Computed values

ZrHfN(11$\bar{2}$0) surface (P3m1), 8.1 Å film by mBEEF → electron work function 3.1 eV
CuAgBaSb$_2$, thin film exposing the (100) face, about 7 Å thick (on the ordered crystal's own axes), with Au for the outermost Cu by HISS → electron work function 4.3 eV